With HSE06 + spin-orbit coupling, we obtain for conduction-band electrons in sulvanite-type Cu3TaSe4 in P-43m a thermopower at room temperature for a doping level of 1e+18 cm⁻³ of -630 μV/K, a thermopower at room temperature for a doping level of 1e+19 cm⁻³ of -432 μV/K, a thermopower at room temperature for a doping level of 1e+20 cm⁻³ of -237 μV/K and a thermopower at room temperature for a doping level of 1e+21 cm⁻³ of -74 μV/K. With r²SCAN, we obtain for YScTeO6 in P-31c a wavenumber of the highest-lying longitudinal polar phonon of 745 1/cm. With r²SCAN, we obtain for RhSi2O(PO4)3 in P321 a vib. free energy (50 K) of 103 meV per atom, a vib. free energy (100 K) of 102 meV per atom, a vib. free energy (200 K) of 95 meV per atom, a vib. free energy (298 K) of 84 meV per atom, a vib. free energy (600 K) of 18 meV per atom and a vib. free energy (1000 K) of -119 meV per atom. With r²SCAN, we obtain for Pr3Zn11 in Immm a (1/ρ)(dρ/dT) at room temperature of 0.35 % per K, an electrical resistivity at 77 K of 14 μΩ-cm, an electrical resistivity ρ at room temperature of a 8 nm wire oriented along the most favourable of the three axes of 60 μΩ-cm, a current-weighted electron mean free path at room temperature of 3.9 nm, a Drude scattering time τ at room temperature of 6.7 fs and a κ_e (Wiedemann–Franz, 300 K) of 11 W/mK. With r²SCAN, we obtain for the Zn 2p core level of kesterite Cu2ZnSnSe4 in I-4 (reference: zinc, in space group 194) an E_B referred to the valence-band maximum (VBM) of 1021.80 eV, a core-level ΔE_b of 0.00 eV, an initial-state component of the XPS chemical shift of -0.72 eV and a screening contribution to ΔE_B of 0.73 eV. Calculations on sulvanite-type Cu3TaTe4 with HSE06 + spin-orbit coupling yield a ratio of electrical conductivity to relaxation time at 900 K without doping of 0.00061 ×10¹⁸ per Ω m s. With r²SCAN+U, we obtain for ZnMnTi2O6 in R3 a vib. free energy (50 K) of 67 meV per atom, a vib. free energy (100 K) of 66 meV per atom, a vib. free energy (200 K) of 58 meV per atom, a vib. free energy (298 K) of 43 meV per atom, a vib. free energy (600 K) of -40 meV per atom and a vib. free energy (1000 K) of -204 meV per atom. With r²SCAN + spin-orbit coupling, we obtain for p-type transport in CrB-type SrSi (remark: The undoped crystal's own electrons and holes change the coefficient by 10 μV/K or more up to 10²¹ per cm³ at 300 K, up to 10²¹ at 600 K and up to 10²¹ at 900 K, and the second set's often at heavier doping and lower temperature too. Those values, of which some even have their sign reversed, hang on the overlap, and on giving electrons and holes the same relaxation time. r2SCAN can close a real gap) a thermopower at 900 K for a doping level of 1e+18 cm⁻³ of -9 μV/K, a thermopower at 900 K for a doping level of 1e+19 cm⁻³ of -9 μV/K, a thermopower at 900 K for a doping level of 1e+20 cm⁻³ of -8 μV/K and a thermopower at 900 K for a doping level of 1e+21 cm⁻³ of -3 μV/K. Calculations on Ag3F8 in P2_1/c with r²SCAN and HSE06 yield a frequency of the strongest IR mode of 559 1/cm, an IR intensity of the most intense mode of 758 km/mol, a sum of infrared (IR) band intensities of 2106 km/mol and a wavenumber of the highest-lying longitudinal polar phonon of 620 1/cm. Calculations on ScTi2N3 in Immm with r²SCAN yield an unscreened plasma frequency of 6.1 eV, an rms Fermi velocity of 0.65 ×10⁶ m/s, an ω_log of 36 meV, an Allen–Dynes root-mean-square phonon frequency ω_2 of 44 meV, an EPC constant λ × second moment of the phonon energy ⟨ω²⟩ of 1100 meV² and a median phonon energy weighted by α²F(ω)/ω of 33 meV. With r²SCAN + spin-orbit coupling, we obtain for FeAsP in P2_1/c (remark: The undoped crystal's own electrons and holes change the coefficient by 10 μV/K or more up to 10¹⁹ per cm³ at 600 K and up to 10²⁰ at 900 K, and the second set's often at heavier doping and lower temperature too. Those values, of which some even have their sign reversed, hang on the gap, and on giving electrons and holes the same relaxation time. r2SCAN usually makes a gap too narrow) a Seebeck coefficient α at room temperature without doping of -234 μV/K, a Seebeck coefficient α at 600 K without doping of -186 μV/K and a Seebeck coefficient α at 900 K without doping of -163 μV/K. With HSE, we obtain for Cu2CoO3 in Pmmn a high-frequency dielectric constant of 5.38, an index of refraction (n) of 2.32, a refractive index anisotropy (Δn) of 0.403, a sub-bandgap reflectance of 0.158 and an α_e of 8.62 Å³ per formula unit.